Simulation summary

crystal	symmetry	system	method	remark	net moment [μB/atom]	experiment
MnZnMo2O8	P2	1 + 1 superlattice	GGA-PBEsol	-	0.4	-
LaYCo2Bi4	P4mm	1 + 1 superlattice	EV93	-	0.2	-
tetragonal Co₂FeNi₂	P4/m, #83	1/1 superlattice	GGA-PBEsol	-	1.4	-
hexagonal Co₂Fe₂NiPt	P6/mmm, #191	2/2 superlattice	r²SCAN	-	1.8	-
hexagonal B₂Ir₃Pu	P6/mmm, #191	-	PBEsol+SOC	-	0.8	-
trigonal Te₄VZr	P3̄m1, #164	1/1 superlattice	r²SCAN+D3(BJ)+SOC	-	0.2	-
LiSmSe2	R-3m	-	PBEsol+SOC	-	1.2	-
tetragonal CrHfN₂	I4₁/amd, #141	-	GAM	-	0.7	-
trigonal Se₂V	P3̄m1, #164	-	r²SCAN+D3(BJ)	-	0.4	-
orthorhombic ordered Mn₂FeAl₀.₅Ga₀.₅	Pmmm, #47	1/1 superlattice	AM05	-	1.4	-
orthorhombic Co₂GaSr	Pmmn, #59	-	GGA-PBEsol	-	0.6	-
Co2FeAl	Fm-3m	-	r²SCAN	-	1.3	saturation moment per atom 1.23 μB (L2_1)
Ru2CoNi2Al3	R3m	-	LDA	-	0.3	-
tetragonal AlCoNiRu	P4/mmm, #123	2/2 superlattice	GGA-PBEsol	-	0.4	-
tetragonal Br₄MnRb₂	I4/mmm, #139	-	HSE	not the ground state	0.7	-
orthorhombic Fe₆MnPt	Pmm2, #25	-	MGGAC	-	2.5	-
rhombohedral Al₃CoNi₂PtRu	R3m, #160	2/2 superlattice	vdW-DF-cx	-	0.2	-
half-Heusler PdSbTm	-	-	LDA	-	0.5	-
Mn2Co4SiGe	P4/mmm	1 + 1 superlattice	PBEsol+SOC	-	1.2	-
rhombohedral CoRu₃Sc₂	R3̄m, #166	-	LDA (VWN)	-	0.1	-
orthorhombic B₃C₂ErGd	Amm2, #38	1/1 superlattice	HSE	-	1.5	-
hexagonal B₄Co₃Ir₃Sc₂	P6/mmm, #191	1/1 superlattice	r²SCAN	-	0.1	-
trigonal C₂CrMo₂N₂Ti	P3̄m1, #164	2/2 superlattice	r²SCAN	-	0.1	-
tetragonal Co₈PtRh	P4/m, #83	1/1 superlattice	SOGGA	-	1.5	-